Calculated properties

compound  space group  system  functional  result  lab value
orthorhombic InO4V  -  sheared by +0.75% between the [010] and [001] axes  G0W0+BSE  binding energy of the lowest zero-momentum exciton 1.110 eV; lowest optically allowed excitonic transition energy 4.457 eV; n_BSE(589 nm) 2.019  -
hexagonal F2Sr  P-62m  in the unit cell of BaF2  HSE06+BSE  binding energy of the lowest zero-momentum exciton 1.448 eV; lowest optically allowed excitonic transition energy 6.487 eV; n_BSE(589 nm) 1.572  unstrained F2Sr (C1, Fm-3m): refractive index = 1.442 (at 589 nm)
monoclinic Ca2MoO5  C2  -  HSE06+BSE  binding energy of the lowest zero-momentum exciton 1.692 eV; lowest optically allowed excitonic transition energy 3.311 eV; n_BSE(589 nm) 2.027  -
rhombohedral B2O6SiSr  R-3  -  HSE06+BSE  binding energy of the lowest zero-momentum exciton 1.562 eV; lowest optically allowed excitonic transition energy 6.790 eV; n_BSE(589 nm) 1.777  -
orthorhombic BeBr2  Ibam  -  HSE06+BSE  binding energy of the lowest zero-momentum exciton 0.675 eV; n_BSE(589 nm) 1.929  -
rhombohedral GeMgO6Sc2  R-3  -  G0W0+BSE  binding energy of the lowest zero-momentum exciton 0.781 eV; lowest optically allowed excitonic transition energy 7.123 eV; n_BSE(589 nm) 1.972  -
K4SeSO6  P3m1  -  G0W0+BSE  binding energy of the lowest zero-momentum exciton 2.065 eV; lowest optically allowed excitonic transition energy 6.082 eV; n_BSE(589 nm) 1.621  -
MgLiVO4  Cmcm  at 10 GPa  HSE06+BSE  binding energy of the lowest zero-momentum exciton 1.864 eV; lowest optically allowed excitonic transition energy 3.570 eV; n_BSE(589 nm) 2.000  -